Calculated properties

Calculations on Cs2InBiBr6 (#225) (+2% isotropic strain within the (001) plane) with TASK yield a harmonic mean of the directional hole effective masses of 0.163 mₑ. Calculations on KLaSn2O6 (#123) (uniaxial strain ε = +1.2% along [100]) with vdW-DF-cx (remark: doubtful) yield a harmonic mean of the directional hole effective masses of 1.984 mₑ. With mBEEF, we obtain for SrAg2S2 (#141) a harmonic mean of the directional hole effective masses of 0.589 mₑ. Calculations on MgAgScSe3 (Cm) (on the lattice of MgAgGaSe3) with PBEsol (remark: doubtful) yield a harmonic mean of the directional hole effective masses of 1.151 mₑ. With r²SCAN, we obtain for Sr3Ti2O7 (#44) (cell parameters taken from Ca3Ti2O7) a harmonic mean of the directional hole effective masses of 1.337 mₑ. Calculations on In3Al3P4As2 (#156) (+1% isotropic strain within the (0001) plane) with AM05 yield a harmonic mean of the directional hole effective masses of 0.237 mₑ. With PBEsol, we obtain for La2As4O8BrCl (#139) (remark: doubtful: the gap is so narrow that the bands may be inverted) a harmonic mean of the directional hole effective masses of 0.959 mₑ. Calculations on CsHgAs3O6 (#146) with r²SCAN yield a harmonic mean of the directional hole effective masses of 0.932 mₑ. With r²SCAN, we obtain for CsAgAu2Se2 (#15) a harmonic mean of the directional hole effective masses of 0.510 mₑ and an E − E(C2/m order, 67% unlike pairs) of 3.161 meV per atom. With PBEsol+U, we obtain for Sr2UCdO6 (#225) (remark: doubtful) a harmonic mean of the directional hole effective masses of 1.134 mₑ. With LDA, we obtain for elemental chlorine (#64) (uniaxial strain ε = +2.25% along [100]) (remark: doubtful) a harmonic mean of the directional hole effective masses of 6.481 mₑ. With WC, we obtain for CsNaTlPO4 (#82) (remark: doubtful) a harmonic mean of the directional hole effective masses of 4.103 mₑ. Calculations on CAl4Br6O (#160) (cell parameters taken from CAl4Cl6O) with rVV10 yield a harmonic mean of the directional hole effective masses of 1.168 mₑ. With HSEsol, we obtain for CaAl2S4 (I422) (+1.6% uniaxial strain along [100], other dimensions held) (remark: doubtful) a harmonic mean of the directional hole effective masses of 1.050 mₑ. Calculations on CuH3NBr (#4) with OFR2 (remark: doubtful) yield a harmonic mean of the directional hole effective masses of 4.464 mₑ. Calculations on polar orthorhombic hafnium(IV) oxide (#29) with BLYP yield a harmonic mean of the directional hole effective masses of 1.868 mₑ. Calculations on alpha-tungsten(VI) chloride with GLLB-SC (remark: doubtful) yield a harmonic mean of the directional hole effective masses of 5.033 mₑ. Calculations on InAl7As7P (Cm) (at 8 GPa) with PBEsol yield a harmonic mean of the directional hole effective masses of 0.291 mₑ. Calculations on PbHgZn2Se4 (#156) with PBEsol yield a harmonic mean of the directional hole effective masses of 0.632 mₑ. With r²SCAN, we obtain for BaTa2As2O11 (#166) (applied [1-100]–[11-20] shear of +4.5%) (remark: doubtful) a harmonic mean of the directional hole effective masses of 1.548 mₑ. With PBEsol, we obtain for Hg3Mg5S7Se (#156) (-1% isotropic strain within the (0001) plane) a harmonic mean of the directional hole effective masses of 0.368 mₑ, an E_strained − E_unstrained of 1.434 meV per atom and a mean in-plane stress (negative in compression) of -0.922 GPa. Calculations on In2Al4As5Sb (#156) (-0.5% isotropic strain within the (0001) plane) with r²SCAN yield a harmonic mean of the directional hole effective masses of 0.267 mₑ, an E_strained − E_unstrained of 0.603 meV per atom and a mean in-plane stress (negative in compression) of -0.741 GPa. With BLYP+D3, we obtain for C3H9ClSi (P21/m) (at 0.5 GPa) (remark: doubtful) a harmonic mean of the directional hole effective masses of 2.034 mₑ. With PBEsol, we obtain for MgNa2SnSe4 (#82) a harmonic mean of the directional hole effective masses of 0.543 mₑ. Calculations on Na2InGaS4 (#38) with sX-LDA (remark: doubtful) yield a harmonic mean of the directional hole effective masses of 1.579 mₑ. Calculations on Zn5SeTe4 (Cm) with PBEsol yield a harmonic mean of the directional hole effective masses of 0.194 mₑ. Calculations on CH4N2Se (#113) (+3% isotropic strain within the (001) plane) with r2SCAN+D3(BJ) (remark: doubtful) yield a harmonic mean of the directional hole effective masses of 2.360 mₑ. With MVS, we obtain for PbHg3STe3 (#160) a harmonic mean of the directional hole effective masses of 0.345 mₑ. Calculations on Ga2AlAs2P (#156) with GAM yield a harmonic mean of the directional hole effective masses of 0.180 mₑ, an arithmetic mean of the Voigt and Reuss shear moduli of 44.65 GPa, a Hill-averaged Young's modulus of 108.4 GPa, an elastic stiffness constant C11 of 129.3 GPa and an elastic stiffness constant C12 of 37.70 GPa. With PBEsol, we obtain for Ca5B3O9F (#8) (remark: doubtful) a harmonic mean of the directional hole effective masses of 2.865 mₑ. Calculations on LiNbIrAl (#216) with r²SCAN (remark: doubtful: the gap is so narrow that the bands may be inverted) yield a harmonic mean of the directional hole effective masses of 0.244 mₑ. With rev-vdW-DF2, we obtain for germanous oxide (#87) a harmonic mean of the directional hole effective masses of 1.126 mₑ.